According to DFT-PBEsol, InGaAlN3 [#8] ((010) biaxial strain, ε = +1.6%) has a volume of 12.5 Å³ per atom.

According to rigid-ion Morse (force field), ordered Mg0.5Zn0.5O [#115] (+2% strain applied along the [001] axis) has a volume of 11.9 Å³ per atom.